First-principles data

Compound	Space group	Functional	net magnetic moment μ [μB/atom]
Co1 Si2 Sn1	Pmmn	DFT (r2SCAN)	0.00
Mn1 Te2 Zr6	P-62m	DFT (r2SCAN)	0.26